gaseous [InBr]2; PBE0-D3(BJ); d(In-Br), centre to ligand: 2.835 Å; IAO partial charge of the central In atom: 0.36 e; Bader partial charge on the In centre: 0.67 e; d(M···M), M = central atom: 4.129 Å